With r2SCAN, we obtain for the (100) facet of tetragonal In₂AlSb₃ (I-4m2) (d_slab = 6.8 Å) a surface energy σ of 0.54 J/m2.

With PBE, we obtain for rhombohedral NaLiTaNbO₆ (R3) a mass density of 5.651 g/cm³, a mean nearest-neighbour distance of 1.976 Å, a lattice parameter along the a axis of 5.401 Å, a lattice parameter c of 13.95 Å, an avg. distance from Nb to its 3 NNs of 1.903 Å and an avg. distance from Ta to its 3 NNs of 1.912 Å.

With PBEsol, we obtain for the (110) facet of tetragonal Sc₃In₂N₅ (I4/mmm) (d_slab = 9.2 Å) a theoretical lowest direct band-gap energy E_dir of 0.639 eV.

With r2SCAN, we obtain for Co substituting for Fe in Heusler MnFe2Al (Fm-3m) (1 in 16) (remark: not the ground state; doubtful) a ΔE_sub of -0.69 eV.